Simulation summary

According to ωB97X-D3(BJ), gaseous SnCl2(OtBu)⁺ (singlet, cation of: (tert-butoxo)dichlorotin) (remark: the ion is at best metastable) has a Hirshfeld charge on Sn of 0.88 e, a Hirshfeld (stockholder) charge of each Cl atom of 0.00 e and a Hirshfeld charge q(OtBu) of 0.11 e.